Simulation summary

Compound & Space group & Case & Method & Remark & Result \\
\hline
H₁₂Si₁₀₈ model of a-Si:H with 10% H & - & reaction Si-Si + H2O → Si-OH + H-Si of one molecule with one Si-Si bond, at one 2.45 Å bond picked for a low transition state, with the attacked Si bonded to 1 H and 3 Si, and the leaving Si to 4 Si at angles of 109°, 119° and 122° to the bond & transition-state theory on r2SCAN+rVV10 & not checked against measurements; a learned potential made the glass; some cells of the glass have a lower form; may be several orders of magnitude too high; no tunnelling or back reaction & base-10 logarithm of the per-bond reaction rate in s⁻¹ under equilibrium with the gas phase (p = 1 bar, T = 25 °C) -7.4 \\
gas-phase dissociation HNEt2⁺ → NHEt⁺ (rearranged) + C2H5 & - & parent molecule: diethylamine & ωB97M-V//ωB97X-D3(BJ) & not checked against measurements & dissociation energy D_0 0.78 eV \\
ZB gallium arsenide & - & potassium interstitial (Kᵢ) & DD-RSH-CAM & - & nearest-neighbor K-Ga distance (charge state +1) 2.69 Å \\
bare Cu(111) & - & reaction [C4H9S]* + AlMe3 → Me* + [C4H9S]AlMe2 (AlMe3 = trimethylaluminium) at a full inhibitor layer of butanethiol (bound by BuSH → C4H9S* + ½ H2; 6.1 per nm²), less one molecule per cell,, 1.48 nm² cell & r2SCAN+rVV10 & - & Bader charge of the reacting Cu atom at the transition state 0.14 e; Bader charge of the reacting S atom at the transition state -0.56 e; Bader charge of the reacting Al atom at the transition state 2.26 e; Bader charge of the reacting C atom at the transition state -0.38 e \\
initially bare amorphous HfO₂ surface at an adsorbed HCl coverage of 10.0 nm⁻² & - & removal of one surface atom as H2O(g), 1.20 nm² cell & r2SCAN+rVV10 & not checked against measurements; a rebuilt layer, which a real surface needn't reach; an upper bound; one patch of a glass that a learned potential made & minimum removal energy over the sites sampled, any ligands coming from the surface 1.02 eV \\
MgCu4Sn & F-43m & r2SCAN structure & r2SCAN+SOC & - & areal ballistic conductance for transport normal to the (001) plane 0.312 ×10¹⁵ S/m²; areal ballistic conductance for transport normal to the (110) plane 0.328 ×10¹⁵ S/m²; areal ballistic conductance for transport normal to the (111) plane 0.314 ×10¹⁵ S/m² \\
single gas-phase pair of neutral Sr and La atoms & - & lowest electronic state found, relative to the separate atoms & scalar-relativistic LDA & not checked against measurements & interaction energy at a separation of 1.4 Å 58.27 eV; interaction energy at a separation of 1.5 Å 40.24 eV; interaction energy at a separation of 1.6 Å 27.80 eV; interaction energy at a separation of 1.8 Å 12.86 eV; interaction energy at a separation of 2 Å 5.574 eV; interaction energy at a separation of 2.2 Å 2.089 eV \\
Rh(C₂H₅)Cl₂* → Rh(C₂H₄)Cl₂* + H* on Rh(111) & - & - & harmonic transition-state theory on r2SCAN+rVV10//rev-vdW-DF2 & the same calculation in rev-vdW-DF2 missed its lab check on barriers; the slab's lower magnetic state isn't used & 200 °C forward rate constant, log10(k/s⁻¹) 7.9; 300 °C forward rate constant, log10(k/s⁻¹) 8.7; 400 °C forward rate constant, log10(k/s⁻¹) 9.4; log10(k_rev/s⁻¹) at 300 °C, per site at unit coverages 4.6 \\
low-cristobalite SiO₂(101) (single-silanol coverage: 4.9 nm⁻²) & - & band of the torsion of OH bonded to Si (2 modes per cell) at the reacting site after the step O-H* + Hf(OMe)4 → O-Hf(OMe)3* + MeOH, 1.6 nm² cell & DFT (PBEsol) & not checked against measurements; the product may have lower forms & surface-normal component of the infrared intensity per cell 27 km/mol \\
the reaction Al(CH3)3Br* + MoO2Br* → Al(CH3)2Br* + MoO2(CH3)Br* on Mo(111) & - & - & rev-vdW-DF2 & this method missed its lab check; close to its periodic image, so may depend on the cell's size; only an estimate, as no saddle converged; further bonds break past the saddle & activation energy Ea (reference: reactants adsorbed separately) 0.10 eV \\
gaseous SiH(CH3)3 & - & 10 Pa in 100 Pa of N2 & unimolecular rate theory on CCSD(T)//PBE0-D3(BJ) & the same calculation in ωB97M-V missed its lab check on main-group rates & decadic logarithm of the overall unimolecular decomposition rate by single-step reactions, in s⁻¹, at 100 °C -30.5; decadic logarithm of the overall unimolecular decomposition rate by single-step reactions, in s⁻¹, at 200 °C -21.2; decadic logarithm of the overall unimolecular decomposition rate by single-step reactions, in s⁻¹, at 300 °C -14.9; decadic logarithm of the overall unimolecular decomposition rate by single-step reactions, in s⁻¹, at 400 °C -10.3; T(k_tot = 0.01 s⁻¹) for one-step unimolecular decomposition 675 °C \\
free-standing (112) slab of tetragonal (P42/nmc) ZrO₂ with 8 cation layers & - & indexed on a 3.6 × 3.6 × 5.2 Å cell, with 2 × (O replaced by 2 F) on each face per 37 Å² cell & r2SCAN+rVV10 & the same calculation in HSE06 missed its lab check; the k-mesh can miss a band edge & ionization energy from the bulk VBM averaged over both surfaces 9.45 eV \\